We ran GGA-PBEsol on ZrPt [Cmcm] (r2SCAN structure, axes a < c < b) (remark: the lattice has imaginary phonons at 295 K in one or more functionals) and found that its Sharvin conductance per unit area through the (001) plane is 0.358 ×10¹⁵ S/m², its Sharvin conductance per unit area through the (100) plane is 0.497 ×10¹⁵ S/m², its Sharvin conductance per unit area through the (010) plane is 0.393 ×10¹⁵ S/m², its Sharvin conductance per unit area through the (110) plane is 0.491 ×10¹⁵ S/m², its Sharvin conductance per unit area through the (101) plane is 0.481 ×10¹⁵ S/m² and its Sharvin conductance per unit area through the (011) plane is 0.357 ×10¹⁵ S/m².